Crystal; Space group; Functional; Net moment [μB per atom]
tetragonal CrPt5; P4/mmm; vdW-DF2; 0.17